PBEsol run on Al₄InAsSb₄ (112̄0) (R3m), 4.3 Å film finished: ionisation energy = 5.19 eV
SCAN+rVV10 run on CsH (caesium hydride) (P6₃/mmc), (101̄0) face, 18.6 Å film finished: ionisation energy = 2.32 eV